compound, symmetry, case, functional, remark, smallest-magnitude principal value of the ⁴³Ca hyperfine tensor [MHz], ⁴³Ca principal hyperfine constant A2 (middle in magnitude) [MHz], ⁴³Ca hyperfine tensor eigenvalue of largest absolute value [MHz]
wurtzite aluminum nitride, No. 186, "Ca–Sc defect pair (Ca_Al–Sc_Al), charge +1, spin 1, about Cs symmetry, nucleus: Ca with 5 N at 2.18 to 2.75 Å, part of the defect, 2.22 Å from the atom with the most spin", hybrid DFT (HSE06), the isotropic part lacks core polarization, -17.9, -24.4, -32.0
monoclinic hafnium oxide, No. 14, "Ca–W defect pair (Ca_Hf–W_Hf), charge -2, spin 1, about C1 symmetry, nucleus: Ca with 7 O at 2.20 to 2.42 Å, part of the defect, 3.29 Å from the atom with the most spin", hybrid DFT (HSE06), the isotropic part lacks core polarization, -0.58, -0.62, -1.08